Calculated properties

crystal & system & method & remark & result \\
\hline
CH$_3$CH(CH$_3$)NHCCH on the mixed cobalt/silicon-terminated CoSi (100) surface & - & r2SCAN+rVV10//rev-vdW-DF2 & the same calculation in rev-vdW-DF2 missed its lab check on binding energies; the slab's lower magnetic state isn't used & harmonic free energy of adsorption at 10 Pa (200 °C) -1.66 eV; harmonic free energy of adsorption at 10 Pa (300 °C) -1.36 eV; harmonic free energy of adsorption at 10 Pa (400 °C) -1.06 eV \\
gas-phase dissociative ionization e⁻ + tBuSH → (CH3)2CSH⁺ + CH3 + 2 e⁻ & parent molecule: tert-butanethiol & B2GP-PLYP-D3(BJ)//ωB97X-D3(BJ) & not checked against measurements & thermochemical threshold energy at 0 K 9.81 eV \\
gaseous ZrClBr⁻ & doublet, anion of: bromochlorozirconium & ωB97X-D3(BJ) & a ground state's spin is unsure & Zr-Cl distance 2.411 Å; Zr-Br distance 2.564 Å; Br-Zr-Cl angle 180 degrees \\
Ga$_2$O$_3$ in the amorphous state & H atom (nearest O at 0.991 and 1.82 Å; its O has Ga at 1.87 Å (which has 4 O), Ga at 1.96 Å (5 O)) at an O vacancy holding two H (charge +1; as one H on metal and a hydroxyl; the missing O was bonded to 3 Ga; nearest metals Ga at 2.0 Å, Ga at 2.2 Å, Ga at 2.6 Å, Ga at 2.7 Å and Ga at 2.9 Å) & LAK on r2SCAN geometries & a learned potential made the glass; this form is never the stable one in HSE06 & net s spin on the atom (in its PAW sphere) 0.006 electrons \\